Computed values

monoclinic HfO2 (P21/c), Nb on Hf's site next to Zr on Hf's site by HSE06 hybrid DFT => magnetic moment (q = +1) 0 μ_B, magnetic moment (q = 0) 1 μ_B, magnetic moment (q = -1) 2 μ_B